Calculated properties

When AgAu3Zn4 (space group R-3m) is calculated with DFT (r2SCAN), the spectral reflectance R(λ) at 450 nm is 63 %, the spectral reflectance R(λ) at 550 nm is 63 %, the spectral reflectance R(λ) at 633 nm is 72 % and the spectral reflectance R(λ) at 650 nm is 77 %.
We ran DFT (r2SCAN) on C2CaRu2 (space group I4/mmm, no. 139) and found that its spectral reflectance R(λ) at 450 nm is 35 %, its spectral reflectance R(λ) at 550 nm is 41 %, its spectral reflectance R(λ) at 633 nm is 34 % and its spectral reflectance R(λ) at 650 nm is 33 %.
We ran DFT (r2SCAN) on Al2Au6Zr (space group P-3m1, no. 164) and found that its spectral reflectance R(λ) at 450 nm is 51 %, its spectral reflectance R(λ) at 550 nm is 52 %, its spectral reflectance R(λ) at 633 nm is 54 % and its spectral reflectance R(λ) at 650 nm is 56 %.
We ran DFT (r2SCAN) on Mg4Pt2Zn (space group R-3m) and found that its spectral reflectance R(λ) at 450 nm is 58 %, its spectral reflectance R(λ) at 550 nm is 69 %, its spectral reflectance R(λ) at 633 nm is 74 % and its spectral reflectance R(λ) at 650 nm is 75 %.
We ran DFT (r2SCAN) on Fe2IrNi (space group Cmmm, no. 65) and found that its spectral reflectance R(λ) at 450 nm is 63 %, its spectral reflectance R(λ) at 550 nm is 66 %, its spectral reflectance R(λ) at 633 nm is 64 % and its spectral reflectance R(λ) at 650 nm is 63 %.
When Pt9Sn2Zr (space group P4/mmm, no. 123) is calculated with DFT (r2SCAN), the spectral reflectance R(λ) at 450 nm is 60 %, the spectral reflectance R(λ) at 550 nm is 61 %, the spectral reflectance R(λ) at 633 nm is 60 % and the spectral reflectance R(λ) at 650 nm is 58 %.
When Ga2Pd9Zr (space group P4/mmm, no. 123) is calculated with DFT (r2SCAN), the spectral reflectance R(λ) at 450 nm is 64 %, the spectral reflectance R(λ) at 550 nm is 62 %, the spectral reflectance R(λ) at 633 nm is 60 % and the spectral reflectance R(λ) at 650 nm is 59 %.
We ran DFT (r2SCAN) on Al2IrPdSr (space group P4/nmm, no. 129) and found that its spectral reflectance R(λ) at 450 nm is 56 %, its spectral reflectance R(λ) at 550 nm is 57 %, its spectral reflectance R(λ) at 633 nm is 59 % and its spectral reflectance R(λ) at 650 nm is 61 %.
We ran r²SCAN+rVV10 on Y8GaP3Te4 (space group R-3m) and found that its spectral reflectance R(λ) at 450 nm is 32 %, its spectral reflectance R(λ) at 550 nm is 26 %, its spectral reflectance R(λ) at 633 nm is 25 % and its spectral reflectance R(λ) at 650 nm is 25 %.
When Ga3Al5 (space group Fmmm) is calculated with DFT (r2SCAN), the spectral reflectance R(λ) at 450 nm is 93 %, the spectral reflectance R(λ) at 550 nm is 92 %, the spectral reflectance R(λ) at 633 nm is 92 % and the spectral reflectance R(λ) at 650 nm is 91 %.
We ran DFT (r2SCAN) on Ag3La4 (space group I4/mmm, no. 139) and found that its spectral reflectance R(λ) at 450 nm is 53 %, its spectral reflectance R(λ) at 550 nm is 59 %, its spectral reflectance R(λ) at 633 nm is 61 % and its spectral reflectance R(λ) at 650 nm is 60 %.
We ran r²SCAN+rVV10 on AlSe2Sn (space group I4/mcm, no. 140) and found that its spectral reflectance R(λ) at 450 nm is 26 %, its spectral reflectance R(λ) at 550 nm is 26 %, its spectral reflectance R(λ) at 633 nm is 38 % and its spectral reflectance R(λ) at 650 nm is 40 %.
We ran DFT (r2SCAN) on Ba2RhAgGa (space group P4/nmm) and found that its spectral reflectance R(λ) at 450 nm is 34 %, its spectral reflectance R(λ) at 550 nm is 44 %, its spectral reflectance R(λ) at 633 nm is 46 % and its spectral reflectance R(λ) at 650 nm is 48 %.
We ran DFT (r2SCAN) on Ga3Ni2PdSc3 (space group P-62m, no. 189) and found that its spectral reflectance R(λ) at 450 nm is 50 %, its spectral reflectance R(λ) at 550 nm is 58 %, its spectral reflectance R(λ) at 633 nm is 50 % and its spectral reflectance R(λ) at 650 nm is 50 %.
When AlMg2Si2 (space group P-1, no. 2) is calculated with DFT (r2SCAN), the spectral reflectance R(λ) at 450 nm is 61 %, the spectral reflectance R(λ) at 550 nm is 55 %, the spectral reflectance R(λ) at 633 nm is 53 % and the spectral reflectance R(λ) at 650 nm is 53 %.
When ScTiNi2Sn2 (space group R3m) is calculated with DFT (r2SCAN), the spectral reflectance R(λ) at 450 nm is 48 %, the spectral reflectance R(λ) at 550 nm is 49 %, the spectral reflectance R(λ) at 633 nm is 51 % and the spectral reflectance R(λ) at 650 nm is 52 %.
We ran DFT (r2SCAN) on Pd5AuIn4 (space group P4/mmm) and found that its spectral reflectance R(λ) at 450 nm is 43 %, its spectral reflectance R(λ) at 550 nm is 52 %, its spectral reflectance R(λ) at 633 nm is 66 % and its spectral reflectance R(λ) at 650 nm is 68 %.
We ran DFT (r2SCAN) on As2Pd2Sr (space group I4/mmm, no. 139) and found that its spectral reflectance R(λ) at 450 nm is 40 %, its spectral reflectance R(λ) at 550 nm is 43 %, its spectral reflectance R(λ) at 633 nm is 51 % and its spectral reflectance R(λ) at 650 nm is 54 %.
When Au2RhTi (space group P4/nmm, no. 129) is calculated with DFT (r2SCAN), the spectral reflectance R(λ) at 450 nm is 62 %, the spectral reflectance R(λ) at 550 nm is 55 %, the spectral reflectance R(λ) at 633 nm is 54 % and the spectral reflectance R(λ) at 650 nm is 53 %.
We ran DFT (r2SCAN) on Co2HfMg (space group P4/mmm, no. 123) and found that its spectral reflectance R(λ) at 450 nm is 49 %, its spectral reflectance R(λ) at 550 nm is 51 %, its spectral reflectance R(λ) at 633 nm is 53 % and its spectral reflectance R(λ) at 650 nm is 53 %.
We ran DFT (r2SCAN) on Ga3SnSr2 (space group Fmmm, no. 69) and found that its spectral reflectance R(λ) at 450 nm is 41 %, its spectral reflectance R(λ) at 550 nm is 53 %, its spectral reflectance R(λ) at 633 nm is 49 % and its spectral reflectance R(λ) at 650 nm is 48 %.
We ran DFT (r2SCAN) on Au2ScY (space group P4/mmm, no. 123) and found that its spectral reflectance R(λ) at 450 nm is 28 %, its spectral reflectance R(λ) at 550 nm is 39 %, its spectral reflectance R(λ) at 633 nm is 52 % and its spectral reflectance R(λ) at 650 nm is 53 %.
We ran DFT (r2SCAN) on ScTaNi4Al2 (space group P4/mmm) and found that its spectral reflectance R(λ) at 450 nm is 45 %, its spectral reflectance R(λ) at 550 nm is 45 %, its spectral reflectance R(λ) at 633 nm is 39 % and its spectral reflectance R(λ) at 650 nm is 37 %.
We ran DFT (r2SCAN) on AgCa2Si3 (space group Fddd, no. 70) and found that its spectral reflectance R(λ) at 450 nm is 46 %, its spectral reflectance R(λ) at 550 nm is 42 %, its spectral reflectance R(λ) at 633 nm is 39 % and its spectral reflectance R(λ) at 650 nm is 38 %.